[LDA] Zn5S2Se2Te [R3m], -1.5% biaxial strain in the (10-10) plane: volume = 21.2 A^3/atom
[PBEsol] La2Ni2GeSi [P-6m2] (remark: without LO-TO splitting): maximum zone-center phonon frequency (no LO-TO splitting) = 315 cm^-1
[PET-OMat-S (machine-learned potential)] KLi2SbSe2S2 [Fmm2]: E_f = -0.84 eV per atom
[PBEsol] Al9Ni2Sr [#191]: e-ph resistivity at room temperature (I ∥ ab) = 25.02 μΩ·cm, c-axis resistivity due to electron-phonon scattering at room temperature = 15.40 μΩ·cm, electron-phonon coupling constant λ = 0.335, electronic mean free path ℓ at room temperature = 9.759 nm